Computed values

pristine ruthenium (0001) substrate, surface Ru atom (bonded to H and 9 Ru; level with the adsorbate-free surface's top heavy atom; one of 6 alike) beside reacted SiH3(NiPr2) (split into C6H14NSi (on Ru) and 3 × H (on Ru)), adsorption density 0.99 nm⁻² by r2SCAN+rVV10 (remark: other products may be lower) => bond length d(Ru-H) 1.86 Å, shortest Ru–Ru bond length 2.58 Å, maximum Ru–Ru bond length 2.74 Å